First-principles data

formula  case  method  remark  total magnetic moment per dopant [μ_B]  on-site magnetic moment of tin [μ_B]  contribution of Sn's neighbours to the magnetic moment [μ_B]
P63mc GaN containing 2.7×10²¹ cm⁻³ of Sn_N substitutional defects (6.25% of N sites)  neutral dopants in a periodic supercell, undoped r2SCAN lattice parameters, without SOC  HSE06 on r2SCAN geometries  not checked against measurements  0.78  0.27  0.14